TmYCr2O8 in F222; HSE (remark: 4f levels left out); calculated smallest direct band-gap energy E<sub>g</sub>,dir 2.32 eV
CsRbZnBr<sub>4</sub> in P2<sub>1</sub>/m, monoclinic; HSE; calculated smallest direct band-gap energy E<sub>g</sub>,dir 5.00 eV; calculated band gap with SOC 4.92 eV
SrPdO2 in Cmme; HSE; calculated smallest direct band-gap energy E<sub>g</sub>,dir 0.66 eV; calculated band gap with SOC 0.63 eV; calculated minimum direct band gap with spin-orbit coupling 0.66 eV
Na<sub>3</sub>NpPu<sub>3</sub>S<sub>8</sub> in R-3m, rhombohedral; HSE; calculated smallest direct band-gap energy E<sub>g</sub>,dir 2.19 eV
Ir2TaScSb2 in Pmn21, No. 31; HSE; calculated smallest direct band-gap energy E<sub>g</sub>,dir 1.64 eV; calculated band gap with SOC 1.11 eV; calculated minimum direct band gap with spin-orbit coupling 1.55 eV
Ba<sub>8</sub>As<sub>5</sub>I in I-4, tetragonal; HSE; calculated smallest direct band-gap energy E<sub>g</sub>,dir 1.67 eV; calculated band gap with SOC 1.60 eV; calculated minimum direct band gap with spin-orbit coupling 1.60 eV
CuAlSe<sub>2</sub> in P4<sub>2</sub>/m, tetragonal; r²SCAN+rVV10; calculated smallest direct band-gap energy E<sub>g</sub>,dir 3.00 eV; vs measured: CuAlSe2 (I-42d): band gap = 2.7 eV
In<sub>4</sub>GeSb<sub>2</sub>Te in I-42m, tetragonal; HSE; calculated smallest direct band-gap energy E<sub>g</sub>,dir 0.39 eV; calculated band gap with SOC 0.16 eV; calculated minimum direct band gap with spin-orbit coupling 0.16 eV
Ca<sub>2</sub>HfZrO<sub>6</sub> in P2<sub>1</sub>/c, monoclinic; HSE; calculated smallest direct band-gap energy E<sub>g</sub>,dir 5.86 eV; calculated band gap with SOC 5.83 eV; calculated minimum direct band gap with spin-orbit coupling 5.83 eV
Ca<sub>2</sub>MnN<sub>3</sub> in Cmce, orthorhombic; r²SCAN; calculated smallest direct band-gap energy E<sub>g</sub>,dir 0.55 eV
Ca<sub>2</sub>V<sub>3</sub>O<sub>8</sub> in P6<sub>3</sub>, hexagonal; HSE; calculated smallest direct band-gap energy E<sub>g</sub>,dir 3.13 eV
CsZnScS<sub>3</sub> in Cmcm, orthorhombic; r²SCAN+rVV10; calculated smallest direct band-gap energy E<sub>g</sub>,dir 2.50 eV
KAgBeF<sub>5</sub> in C2/c, monoclinic; HSE; calculated smallest direct band-gap energy E<sub>g</sub>,dir 3.04 eV
MgMn<sub>4</sub>S<sub>6</sub> in P-1, triclinic; HSE; calculated smallest direct band-gap energy E<sub>g</sub>,dir 0.47 eV
Rb3Ho2SbTe6 in C2/m; HSE (remark: 4f levels left out); calculated smallest direct band-gap energy E<sub>g</sub>,dir 2.60 eV
Sr<sub>3</sub>PtSb<sub>2</sub> in Pnma, orthorhombic; HSE; calculated smallest direct band-gap energy E<sub>g</sub>,dir 0.41 eV; calculated band gap with SOC 0.39 eV; calculated minimum direct band gap with spin-orbit coupling 0.43 eV